Formula	Space group	Method	Result
Y3FeAl3Sn2	P-62m	r²SCAN	density 5.44 g/cm³
La5Ge4 (lanthanum germanide)	No. 62	r²SCAN	bulk modulus 56 GPa
SrCr3O(PO4)3	No. 11	r2SCAN+U	mean Bader basin volume (Sr) 16.7 Å³; mean Bader basin volume (Cr) 8.3 Å³; mean Bader basin volume (P) 2.8 Å³; mean Bader basin volume (O) 14.6 Å³
V-Ni-Zn compound VNiZn2	No. 123	r²SCAN	theoretical band gap 0.00 eV
Ca-Tl-Sn compound Ca4Tl3Sn	No. 123	r²SCAN	mean Bader charge (Ca) 1.33 e; mean Bader charge (Tl) -1.29 e; mean Bader charge (Sn) -1.45 e
BaHg4F12 (barium mercury fluoride)	No. 229	r²SCAN	states at Fermi level with spin-orbit coupling 0.29 per eV per atom
FeV(PO4)2F2	P-1	r2SCAN+U	distance to the next valence band of its spin 0.11 eV
FrAgCl2 (francium silver chloride)	No. 63	r2SCAN+rVV10	volume 29.9 Å³ per atom